compound; symmetry; system; functional; remark; result; measured
alpha-anhydrous cadmium sulfate(100); -; t_film = 13.2 Å; PBE+D3; -; VBM depth below vacuum 7.4 eV; -
LaAc3; -; (111) film, about 9 Å thick, with Y for the outermost Ac; GGA-PBEsol; -; DOS within ~0.2 eV of E_F 2.142 states/eV per atom; -
Ti3CrN4(010); #12; t_film = 5.9 Å; GGA-PBEsol; -; total magnetic moment per atom 0.2 Bohr magnetons per atom; -
TiO2 (titanium(IV) oxide); #62; (001) face, t_film = 18.0 Å; HSE; -; CBM depth below vacuum 3.4 eV; TiO2 (rutile, P42/mnm): electron affinity 4 eV (single crystal, vacuum-reduced n-type, derived using Au work function 4.9 eV, Au Schottky barrier height)
SrBi3; Pm-3m; (111) surface, 8.6 Å film; GGA-PBEsol; -; surface energy 0.4 J m-2; -
Cs2Rb2Au7Sn2; R3m; -; LAK; doubtful: it includes the strain energy of another functional's geometry; alloy formation enthalpy from the R-3m parent compounds Cs4Au7Sn2 and Rb4Au7Sn2 0.854 meV atom⁻¹; -
W3MoS3Se5; P3m1; P substituting for Se (site 4 of 5), 1 in 15; GGA-PBE; doubtful; "total magnetization of the cell 0.000 μB; maximum spin magnetic moment on a single atom 0.000 μB"; -
Li2Si; #166; neutral Si_Li center (13-fold site), 24-atom supercell; r²SCAN; -; DOS within ~0.4 eV of E_F 0.223 states/eV per atom; -